Simulation summary

## B1 In3 P4 in No. 160, in the unit cell of Ga$_{3}$BP$_{4}$
DFT (PBEsol) results
density of electronic states g(E) within roughly 0.2 eV on either side of the Fermi level: 0.086 states/eV per atom

## Au5 Nb1 in No. 65, -2.4% [001] uniaxial strain
TM results
density of electronic states g(E) within roughly 0.2 eV on either side of the Fermi level: 0.832 states/eV per atom
strain energy: 1.697 meV per atom
uniaxial stress (+ tensile, − compressive): -1.328 GPa

## TaMoIr2 in Pmmm
hybrid DFT (HSE06) results
remark: doubtful: it includes the strain energy of another functional's geometry
formation energy: -0.53 eV/atom

## B4 Nb3 in No. 71, under biaxial strain of -2.4% in the (100) plane, other dimensions fixed
DFT (r2SCAN) results
density of electronic states g(E) within roughly 0.2 eV on either side of the Fermi level: 0.259 states/eV per atom
strain energy: 28.05 meV per atom
average in-plane stress (tensile positive): -19.00 GPa

## Hf3 N4 V1 in No. 47
DFT (r2SCAN) results
cell volume per atom: 11.2 Å3/atom

## O2 S2 Sb4 Se1 Te1 in No. 8, uniaxially strained by +2% along [010], zero transverse strain
rVV10 results
remark: without LO-TO splitting
ω$_{max}$(Γ): 533 cm^-1

## Ga1 Nb1 in No. 63, (010) in-plane biaxial strain of -1.5%
TM results
remark: doubtful: the average over energy may be far from the value at the Fermi level itself, and can even change the other way
density of electronic states g(E) within roughly 0.2 eV on either side of the Fermi level: 0.263 states/eV per atom

## B2 Ba1 Se6 Si1 in No. 1
hybrid DFT (HSE06) results
calculated energy band gap: 3.13 eV

## Al1 Ge1 K1 O4 in No. 82
DFT (LDA) results
hole effective mass m$_{h}$* harmonically averaged over directions: 3.930 m_0

## Ca1 Cl6 Mg1 Tl2 in No. 148
hybrid DFT (HSE06) results
calculated smallest direct gap: 5.435 eV
hole effective mass m$_{h}$* harmonically averaged over directions: 1.858 m_0

## H1 I1 O1 Sr1 in No. 186, external pressure of 1.5 GPa
hybrid DFT (HSE06) results
calculated smallest direct gap: 4.786 eV

## In4AlP2As3 in R3m
DFT (r2SCAN) results
remark: doubtful: two programs disagree under PBEsol
κ$_{ph}$ ∥ c at room temperature: 15.98 W m-1 K-1

## AgAuBr4 in C2/c
rVV10 results
G$_{Hill}$: 7.62 GPa
VRH-averaged elastic modulus E: 20.67 GPa
highest phonon frequency at q = 0 for the cell used in the calculation: 219.2 cm^-1
isotropic Poisson ratio (VRH): 0.357

## Mg2 Ni1 O3 in No. 71
r²SCAN+SOC results
calculated energy band gap: 2.90 eV

## Y2AlInBr8 in P-1
rVV10 results
formation energy: -1.67 eV/atom

## ordered Al$_{0.5}$In$_{0.5}$SiS$_{3}$ in No. 8
HSE06+D3(BJ) results
calculated energy band gap: 1.85 eV